GGA-PBEsol gives Mo6PtAl in Pm-3 (-1.6% biaxial strain in the (110) plane) a mass density of 11.17 g/cm³, an average nearest-neighbor distance of 2.495 angstrom, a distance from aluminum to the closest atom in its first coordination shell of 2.720 angstrom, a maximum first-shell Al–neighbour separation r_max of 2.779 angstrom and a strain component in the direction normal to (110) of 1.418 %.
GGA-PBEsol predicts that SbGaAsN in I212121, #24 has a mean atomic volume of 19.5 Å³/atom.
Stillinger-Weber (force field) gives cubic ZnS (+1% uniaxial strain along [111]) a frequency of the lowest Γ-point optical mode (negative values denote imaginary frequencies) of 471.3 cm^-1.
LDA predicts that CaMgCo2Al8 in Cmmm, #65 (+1% biaxial strain in the (001) plane) has a calculated band gap of 0.00 eV.